Computed values

When Mg2GeSiN4 [I-4] is calculated with HSE06 (remark: doubtful), the hole effective mass (harmonic mean over directions) is 1.352 mₑ. When rhombohedral cesium potassium gold arsenide CsK$_{2}$Au$_{3}$As$_{2}$ [R$\bar{3}$m] is calculated with PBEsol, the hole effective mass (harmonic mean over directions) is 0.316 mₑ. When orthorhombic indium niobium oxide InNbO$_{4}$ [Cmcm] is calculated with LAK, the hole effective mass (harmonic mean over directions) is 1.370 mₑ. We ran r2SCAN on ZrSnSi2O8 [P2/c] (2 + 2 superlattice) and found that its hole effective mass (harmonic mean over directions) is 2.537 mₑ and its 50th-percentile optical transition energy is 10.34 eV. We ran rev-vdW-DF2 on 4H-SnS$_{2}$ and found that its hole effective mass (harmonic mean over directions) is 1.073 mₑ. When monoclinic ordered Na$_{2}$Si$_{0.5}$Ge$_{0.5}$O$_{3}$ [Cm] (2 + 2 superlattice) is calculated with SOGGA (remark: doubtful), the hole effective mass (harmonic mean over directions) is 4.543 mₑ. When BeHgSi2As4 [I-4] is calculated with r2SCAN, the hole effective mass (harmonic mean over directions) is 0.191 mₑ. We ran r2SCAN on tetragonal strontium magnesium phosphide SrMg$_{2}$P$_{2}$ [I4/mmm] and found that its hole effective mass (harmonic mean over directions) is 0.501 mₑ. When BaSr2TeSeS [P1, No. 1] (SL with (m, n) = (2, 2)) is calculated with PBEsol, the hole effective mass (harmonic mean over directions) is 0.466 mₑ. We ran r2SCAN on tetragonal Cu$_{2}$CdGeS$_{4}$ [I$\bar{4}$2m] and found that its hole effective mass (harmonic mean over directions) is 0.361 mₑ. When Na2GeO3 [Cmc21] is calculated with r2SCAN+rVV10 (remark: doubtful), the hole effective mass (harmonic mean over directions) is 3.347 mₑ. When BaMgPH [P3m1] is calculated with LDA, the hole effective mass (harmonic mean over directions) is 0.496 mₑ. We ran LDA on monoclinic strontium silver bismuth sulfide SrAgBiS$_{3}$ [P2$_{1}$/m] (remark: doubtful) and found that its hole effective mass (harmonic mean over directions) is 1.238 mₑ. When orthorhombic Cd$_{4}$MgHgSe$_{4}$Te$_{2}$ [Pmm2] (1 + 1 superlattice) is calculated with r2SCAN, the hole effective mass (harmonic mean over directions) is 0.290 mₑ. When monoclinic Li$_{2}$GeSe$_{3}$ [Cc] is calculated with LDA, the hole effective mass (harmonic mean over directions) is 0.528 mₑ. We ran r2SCAN on monoclinic lead tin telluride Pb$_{3}$SnTe$_{4}$ [C2/m] (remark: doubtful) and found that its hole effective mass (harmonic mean over directions) is 0.108 mₑ.